Computed values

Crystal	Symmetry	Case	Method	Remark	Result
Mo(110) slab with a p(2×1) array of O adatoms in threefold-coordinated hollows (½ monolayer)	-	C atom (bonded to 3 H and In; C-In 2.22 Å) of intact adsorbed InMe3, coverage 0.89 per nm²	PBEsol ΔSCF on r²SCAN+rVV10 geometries	not checked against measurements; at best metastable, as a reacted form is lower	work-function-corrected C 1s BE shift (adsorbate-free surface Φ added) relative to C coordinated to 3 H and one In in trimethylindium (TMI) vapor -1.57 eV
monoclinic HfO2	P21/c	Re on Hf's site, net spin 0 μB at charge +3 and 1 μB at charge +2	DD-r²SCAN	such values missed their lab check	PL band width W(0 K) for electron capture by the +3 state 0.53 eV
low-density a-InGaZnO4 (ρ = 5.53 g/cm³)	-	O atom (neighbours Ga at 1.83 Å (which has 5 O), In at 2.11 Å (6 O), In at 2.13 Å (5 O)), defect-free, quenched sample 2, 1 eV broadening, energy scale calibrated to ZnO's measured peak	r²SCAN with half a core hole	such values missed their lab check; a learned potential made the glass	E_onset (O K-edge, σ = 0.25 Mb) 531.66 eV; intensity-weighted mean energy of the O K-edge absorption (528–548 eV) 538.79 eV; O K-edge NEXAFS peak position (1st of 3) 534.0 eV; energy position of oxygen K-edge XANES peak 2 of 3 536.9 eV; energy of the 3rd of 3 peaks in the O K-edge XAS spectrum 539.9 eV
amorphous Si3N4 with surface densities of 4.3 NH2 and 4.3 NH per nm²	-	reaction [C5H7O2]* + Ru(PhEt)(Et-chd) → [C5H7O2]Ru(PhEt)* + Et-chd (Ru(PhEt)(Et-chd) = (1-ethyl-1,4-cyclohexadiene)(ethylbenzene)ruthenium) at a full inhibitor layer of acetylacetone (enol) (bound by Hacac + NH2* → C5H7O2* + NH3; 3.4 per nm²), less one molecule per cell,, 1.16 nm² cell	r²SCAN+rVV10	not checked against measurements; its edge-sharing tetrahedra may be unusually reactive; one patch of a glass that a learned potential made; the slab has a lower form	reaction energy including product desorption, relative to the separated reactants 2.15 eV
isolated neutral O–S atom pair	-	lowest electronic state found, spin-unrestricted	scalar-relativistic r²SCAN	-	⟨S²⟩ at 0.35 Å 0.00; ⟨S²⟩ at 0.4 Å 0.00; ⟨S²⟩ at 0.45 Å 0.00; ⟨S²⟩ at 0.5 Å 0.00; ⟨S²⟩ at 0.6 Å 2.01; ⟨S²⟩ at 0.7 Å 2.01
gas-phase reaction Pb(NEt2)2 → PbH(NEt2) + EtN=CHMe	-	-	CCSD(T)//PBE0-D3(BJ)	not checked against measurements	enthalpy of activation at 298 K (one step) 112.2 kJ mol⁻¹
adsorbed CH2C(C)C(C)CHCHC on Ru(0001)	-	-	rev-vdW-DF2	this method missed its lab check	formation energy w.r.t. CH4(g) + H2(g) 7.47 eV
amorphous SiO2 slab bearing 4.1 OH per square nanometer of surface	-	band of the Si-O stretch of OH bonded to Si (mixed with the motion of the slab's own bonds; the lower in wavenumber of 2 such; one mode per cell) at the reacting site before the step O-H* + SiHCl3 → O-SiHCl2* + HCl, 1.5 nm² cell	PBEsol	not checked against measurements; one small patch, and a learned potential made the glass; less sure, as it couples to atoms that were held	per-cell infrared absorption intensity for light polarized normal to the surface 6.9 km/mol
gas-phase reaction Ru(OAc)3 → Ru(OAc)2 + OAc	-	-	ωB97M-V//PBE0-D3(BJ)	not checked against measurements	bond dissociation energy at 298 K (as an enthalpy) 331.1 kJ mol⁻¹; free energy change ΔG for the reaction at 298 K, 1 bar 272 kJ mol⁻¹; free energy change ΔG for the reaction at 500 K, 1 bar 231 kJ mol⁻¹; free energy change ΔG for the reaction at 700 K, 1 bar 191 kJ mol⁻¹
SiMe3Cl adsorbed on Si(100)-(2×1), with one H on each dimer atom	-	coverage 0.85 per nm², intact	RPBE-D3//r²SCAN+rVV10	not checked against measurements	E_ads (negative for stable adsorption) -0.30 eV
Nb	Im-3m	free-standing 0.48 nm thick (111) film, 5 atomic layers	RPBE on rescaled r²SCAN geometries	-	N(EF) 1.02 states/(eV atom)
a-InGaZnO (In:Ga:Zn = 2:1:1)	-	Zn atom (bonded to 4 O; 3.01 Å from the defect) at interstitial H (charge +1; as a hydroxyl; nearest metals Zn at 2.6 Å, In at 2.6 Å, In at 2.6 Å, Zn at 3.0 Å and Ga at 3.0 Å)	HSE06 on r²SCAN geometries	such values missed their lab check; a learned potential made the glass	⁶⁷Zn quadrupolar coupling constant C_Q -25.8 MHz
MgO	Fm-3m	vacancy of Mg next to a vacancy of O, charge -2	r²SCAN	such values missed their lab check, which had only other elements; the frozen core may make Mg's shifts 10 to 20% too large	ΔEB(Mg 2p) relative to the perfect crystal (initial state, mean of 4 atoms 2.3 Å from the defect centre) -0.77 eV; ΔEB(Mg 2p) relative to the perfect crystal (initial state, mean of 4 atoms 3.1 Å from the defect centre) -0.82 eV; ΔEB(Mg 2p) relative to the perfect crystal (initial state, mean of 3 atoms 3.7 Å from the defect centre) -0.80 eV; ΔEB(Mg 2p) relative to the perfect crystal (initial state, mean of 3 atoms 4.4 Å from the defect centre) -0.92 eV
the reaction COH* → OH* + C* on Si/Ti-terminated Ti5Si3(0001)	-	-	rev-vdW-DF2	the program warned about an electronic state	dTS(C-O), breaking bond 1.91 Å; modulus of the imaginary harmonic frequency of the transition structure on a rigid slab 421 1/cm; ZPE correction to the forward barrier -0.07 eV
180° domain wall on (110) in ferroelectric orthorhombic Pca2_1 Hf0.5Zr0.5O2 with Zr substituted for Hf at the wall	-	with the tetragonal pattern reversed and the polar layers in register, cations ordered in planes that alternate along c, charge 0, defect at (0.5, 0.5, 0) of the non-polar parent's cell, one defect per 74 Å² of wall	LDA on r²SCAN+rVV10 geometries	not checked against measurements	energy of attraction between the defect and the domain wall (negative if they repel) 0.024 eV; abs(E_domain 1 − E_domain 2) of the defect 0.001 eV
CuAl2	I4/mcm	free-standing 0.99 nm thick (110) film, 9 atomic layers, both faces Al-terminated and cut 1.35 Å above the next Al layer, with 4.9 F atoms/nm² adsorbed in an ordered layer on the top face	r²SCAN	not checked against measurements	fluorine adsorption energy ΔE_ads per adatom (referenced to ½ F2, negative if favorable, without zero-point correction) -4.85 eV